Computed values

Formula & Space group & Case & Method & Volume [Å³/atom] \\
\hline
Zn$_3$Cu$_2$O$_5$ & R3m, rhombohedral & - & HSE & 11.7 \\
ZrMnAu$_2$Se$_4$ & Fmm2, orthorhombic & - & GGA-PBEsol & 25.3 \\
K3CuO2 & Ibam & - & SevenNet-l3i5 (machine-learned potential) & 20.8 \\
Pd2AuCu2 & C2/m & - & EAM (force field) & 14.2 \\
Rh$_2$Ir & Immm, orthorhombic & - & MACE-MPA-0 (machine-learned potential) & 14.2 \\
MgAg2Al2 & C2/m & - & r2SCAN+SOC & 17.4 \\
Ti3Mn2Ru & P4/mmm & - & GGA-PBEsol & 13.2 \\
ordered PbGe$_{0.75}$Sn$_{0.25}$ & Cm, monoclinic & - & r²SCAN & 31.0 \\
PtNbS$_3$Se & Pm, monoclinic & - & rVV10 & 20.3 \\
α-germanium(IV) nitride & - & - & GGA-PBEsol & 12.5 \\
ordered Ge$_{0.3}$Si$_{0.7}$ & Imm2, orthorhombic & +0.5% uniaxial strain parallel to [010] & SevenNet-l3i5 (machine-learned potential) & 21.4 \\
HgCaAs & P$\bar{1}$, triclinic & - & HSE & 25.9 \\